Simulation summary

Calculations on interstitial H at the core of the 30° Shockley partial dislocation with Si core atoms in cubic carborundum [F-43m] (Burgers vector 1/6⟨112⟩, line along ⟨110⟩, glide plane (111), core structure: glide set, with its core atoms paired along the line, one defect per 12.3 Å of line) with HSE06 on r²SCAN geometries (remark: the same calculation in r2SCAN missed its lab check in Si) yield a binding energy to the dislocation (positive if they attract, charge +1) of 1.42 eV.
With HSE06 on r²SCAN geometries, we obtain for substitutional Mn on the Al site at the Al-core 30° Shockley partial in cubic aluminium arsenide [F-43m] (Burgers vector 1/6⟨112⟩, line along ⟨110⟩, glide plane (111), core structure: glide set, with its core atoms paired along the line, one defect per 16.1 Å of line) (remark: the same calculation in r2SCAN missed its lab check in Si; includes the potential of a charged line, which depends on the cell) a binding energy to the dislocation (positive if they attract, Fermi level at mid-gap, charge +1 at the core and -1 in the bulk) of 0.62 eV, a binding energy to the dislocation (positive if they attract, charge +1) of 2.34 eV and a binding energy to the dislocation (positive if they attract, charge -1) of 0.07 eV.